DFT results

Compound; Space group; Case; Functional; Remark; Result
Rh4CoFe3As8; Cm, #8; -; hybrid DFT (HSE06); -; density of states within about 0.4 eV of the Fermi level 0.167 states/eV per atom
La2Cu4GeP3; P-4m2; -; hybrid DFT (HSE06); -; density of states within about 0.4 eV of the Fermi level 0.119 states/eV per atom
AlRh2Mg; P4/mmm, #123; -; r2SCAN+SOC; -; "density of states within about 0.2 eV of the Fermi level 0.270 states/eV per atom; mean Fermi velocity 7.704 10⁵ m/s"
La6PtSe3S2; P-1; neutral Pt-on-S antisite, 36-atom cell; r2SCAN+SOC; -; density of states within about 0.4 eV of the Fermi level 0.618 states/eV per atom
Nb3AsP2 (010) surface; Fdd2, #43; film thickness 7.1 Å; BEEF-vdW; -; work function 4.3 eV
RhInBr6; C2, #5; 2D slab, 1L nanosheet; sX-LDA; -; ionization energy 7.9 eV
Zn10Ti5Zr3Hf2; I4mm, #107; -; BEEF-vdW; doubtful: it includes the strain energy of another functional's geometry; formation energy -0.2 eV/atom
A15 V3Ge; Pm-3n, #223; Mn atom occupying a vanadium lattice site (Mn_V), 1 out of 24; DFT-PBEsol; -; density of states within about 0.4 eV of the Fermi level 1.202 states/eV per atom
Ta4Nb5; P-3m1; (10-10) surface, 16.1 Å film; DFT-PBEsol; -; density of states within about 0.2 eV of the Fermi level 1.369 states/eV per atom
InSc3S; Pm-3m, #221; neutral In-on-S antisite defect (InS), 40-atom supercell, elemental reference states; MACE-MPA-0 (machine-learned potential); -; formation energy 7.2 eV
NbTa11Se48I4; P2, #3; -; DFT (r2SCAN); -; volume 28 Å³/atom
Pt8Fe2Mn (001) surface; C2/m, #12; film thickness 11.8 Å; DFT (LDA); doubtful: it includes the strain energy of another functional's geometry; surface energy 2.5 J/m2